DFT results

- Mg3Ag (Pmmn, #59): r2SCAN meta-GGA worst-axis ρ0λ 11.9 ×10⁻¹⁶ Ω m²
- CaY5Pd6 (Immm, #71): r2SCAN meta-GGA worst-axis ρ0λ 13.4 ×10⁻¹⁶ Ω m²
- PdPt4Cu (P4/mmm, #123): r2SCAN meta-GGA worst-axis ρ0λ 8.07 ×10⁻¹⁶ Ω m², spin polarization of the current 6 %
- Ba4PdAu (C2/c, #15): r²SCAN+rVV10 worst-axis ρ0λ 40.0 ×10⁻¹⁶ Ω m², spin polarization of the current 27 %